compound & space group & functional & remark & magnetic moment per atom [μB/atom] \\
\hline
Li4BrF3 & P-62c & r2SCAN & - & 0.0 \\
PdSeS & P212121 & optB86b-vdW & - & 0.0 \\
Na3Ni2S2O8F3 & Fmm2 & r2SCAN & - & 0.0 \\
lutetium copper telluride LuCuTe2 & P3m1 & r2SCAN+D4 & - & 0.0 \\
RbTaO6Se & Aem2 & r2SCAN & - & 0.0 \\
copper metasilicate & Pmma & r2SCAN+rVV10 & - & 0.0 \\
potassium neodymium ruthenium phosphide KNdRu4P4 & C2/m & r2SCAN & 4f moments left out & 0.0 \\
sodium zinc indium selenide NaZn2InSe4 & R-3m & r2SCAN+rVV10 & - & 0.0 \\
calcium mercury iron oxide Ca2Hg2FeO5 & C2/m & r2SCAN+U & - & 0.0 \\
LaNaOS & P4/nmm & r2SCANh & - & 0.0 \\
TiCaAsH & P4/nmm & r2SCAN & the magnetic order is undecided & 0.0 \\
nickel osmium fluoride NiOsF6 & R-3 & r2SCAN+U & - & 0.0 \\
Mn3Fe2O8 & C2/m & r2SCAN+U & - & 0.1 \\
Hg7O6F2 & P-1 & r2SCAN+D4 & - & 0.0 \\
molybdenum trioxide & P63 & r2SCAN & - & 0.0 \\
Li2Ni3Al7 & P-3m1 & PBE & - & 0.0 \\
pyroxmangite (manganese metasilicate) & P-1 & r2SCAN+U & the magnetic order is undecided & 0.4 \\
cesium strontium osmium oxide CsSrOsO4 & P4/nmm & r2SCAN & - & 0.0 \\
CsCl-type CdSc & - & r2SCAN & - & 0.0 \\
Ba2NiTcO6 & Fm-3m & r2SCAN & - & 0.3 \\
BiAs & R3m & vdW-DF-cx & - & 0.0 \\
FeGe2Te3 & Cm & r2SCAN & - & 0.0 \\
barium yttrium protactinium oxide Ba2YPaO6 & Fm-3m & HSE06 & - & 0.0 \\
technetium iron boride Tc2FeB2 & P4/mbm & r2SCAN & - & 0.0 \\